ordered Ta0.5Nb0.5Ga3 (space group Cmme, No. 67) was studied in GGA-PBE, where its formation energy equals -0.25 eV per atom.
Within DFT-LDA, monoclinic InGaO3 (space group C2/m) (remark: doubtful: it includes the strain energy of another functional's geometry) is found to have a formation energy of -1.94 eV per atom.